NbNi2Si2 (I4/mmm) by HSE06 → lowest zone-centre optic mode frequency (negative when imaginary) 161.6 cm^-1